| compound | space group | case | theory | remark | result |
|---|---|---|---|---|---|
| CoTe | #194 | on the lattice of CrTe | HSE06 hybrid DFT | doubtful | calculated energy band gap 0.23 eV |
| Mn4Al3Si | P4/mmm | +0.75% biaxial strain in the (001) plane | SCAN+rVV10 | - | mean density of states in a window of roughly ±0.2 eV centred on EF 0.736 states/eV per atom; spin polarization P close to the Fermi level -46.18 %; maximum local spin moment 2.864 μ_B |
| TaRu2Al | #119 | - | rev-vdW-DF2 | doubtful: it includes the strain energy of another functional's geometry | enthalpy of formation -0.39 eV/atom |
| AlB2-type TiB2 | - | - | r²SCAN+SOC | doubtful | Drude plasma energy ħω_p along the c axis 3.514 eV |
| RhSc2AlS6 | #148 | - | DFT (PBEsol) | - | polycrystalline transverse sound velocity 3.278 km/s; elastic Debye temperature θD 412.3 K |
| SnPbC3Si3 | Pm | - | optB88-vdW | - | average volume per atom 16.5 Å3/atom |
| CuZnHgBS4 | #82 | - | HSEsol | - | hole effective mass (harmonic mean over directions) 1.412 m_e; VRH shear modulus G 41.13 GPa; isotropic Young's modulus in the Voigt–Reuss–Hill (VRH) scheme 107.7 GPa; second-order elastic constant C11 137.1 GPa; second-order elastic constant C12 80.02 GPa; second-order elastic constant C13 75.20 GPa |
| Ag2PbSTe2 | #36 | - | DFT-LDA | - | average volume per atom 29.8 Å3/atom |
| ZnSc4Zr | P4/mmm | - | r2SCAN meta-GGA | - | density 4.112 g cm⁻³; average nearest-neighbor distance 3.023 Å; lattice constant a 3.265 Å; lattice parameter c 12.75 Å; mean distance d_avg of the 12 nearest atoms from the Zn site 2.995 Å |
| NiSiP | #216 | - | r²SCAN-L | - | enthalpy of formation -0.05 eV/atom |
| ordered BaAl1.5Ga0.5O4 | #1 | - | HSE06 hybrid DFT | - | hole effective mass (harmonic mean over directions) 1.732 m_e; VRH shear modulus G 40.35 GPa; isotropic Young's modulus in the Voigt–Reuss–Hill (VRH) scheme 104.6 GPa; highest Γ-point phonon frequency of the simulation cell 923.3 cm⁻¹; enthalpy of mixing ΔH_mix from the Ama2 end members BaAl2O4 and BaGa2O4 2.526 meV/atom; Poisson's ratio from the Hill-averaged bulk and shear moduli 0.296 |
| YLuNi2Sb2 | #115 | - | DFT-LDA | - | average volume per atom 19.6 Å3/atom |